Crystal & Symmetry & Method & Remark & Result \\
\hline
Ca$_2$Ga$_2$O$_5$ & Fmmm, #69 & SCAN+rVV10 & doubtful & m$_h$* (harmonic average over directions) 1.466 m_e \\
RbAgI$_2$O$_6$ & Pm, #6 & DFT (PBEsol) & - & m$_h$* (harmonic average over directions) 0.548 m_e \\
LiIrSSe & R3m, #160 & DFT (PBEsol) & - & m$_h$* (harmonic average over directions) 0.973 m_e \\
AgIn2GaF6 & P-3m1 & DFT (r2SCAN) & doubtful & m$_h$* (harmonic average over directions) 1.668 m_e \\
Al$_5$P$_4$Sb & Cm, #8 & DFT (PBEsol) & - & m$_h$* (harmonic average over directions) 0.339 m_e; G$_{Hill}$ 41.38 GPa; Young's modulus (Voigt–Reuss–Hill average) 105.5 GPa; ν$_{VRH}$ 0.275; empirical-model Hv 6.248 GPa \\
In$_3$Ga$_2$As$_4$P & Cm, #8 & hybrid DFT (HSE06) & - & m$_h$* (harmonic average over directions) 0.112 m_e; formation energy referenced to the Imm2 phases of Ga$_5$As$_4$P and In$_5$As$_4$P 19.05 meV atom⁻¹ \\
Cs$_2$CaTeS & Ima2, #46 & DFT (r2SCAN) & - & m$_h$* (harmonic average over directions) 1.181 m_e; max. Γ phonon freq. (computed cell) 289.8 1/cm \\
CsRbLiInH$_6$ & P3m1, #156 & DFT (r2SCAN) & - & m$_h$* (harmonic average over directions) 0.875 m_e \\
CuAlSiO$_4$ & Imma, #74 & DFT (r2SCAN) & doubtful & m$_h$* (harmonic average over directions) 2.223 m_e \\
LiNbO3-type MgTiO3 & R3c & DFT (LDA) & - & m$_h$* (harmonic average over directions) 1.793 m_e \\
LiHgBr$_3$ & C2/m, #12 & r2SCAN+D3(BJ) & - & m$_h$* (harmonic average over directions) 1.150 m_e \\
Sr$_2$HfO$_3$F$_2$ & P4/nmm, #129 & DFT (r2SCAN) & - & m$_h$* (harmonic average over directions) 1.613 m_e \\